Calculations on an In atom (bonded to 5 O; to 6 O without the defect; 2.57 Å from the defect) at an O vacancy (charge +2; the missing O was bonded to 3 In and 1 Zn; nearest metals In at 2.4 Å, In at 2.6 Å, Zn at 2.6 Å, In at 2.7 Å and In at 3.3 Å) in amorphous phase of In-Ga-Zn-O with 4:1:1 cation stoichiometry with r2SCAN (remark: not checked against measurements; a learned potential made the glass; without the cell's charged background, about 0.2 eV higher per unit of positive charge; with the core hole its sign may differ) yield an initial-state In 1s binding-energy shift (relative to its element's mean in the defect-free film) of 0.19 eV and an initial-state In 1s binding-energy shift (relative to the same atom without the defect) of 0.30 eV.